Calculated properties

compound; space group; functional; average volume per atom [Å³/atom]
RbNiSnO4; Pnma; PBE+U; 16.5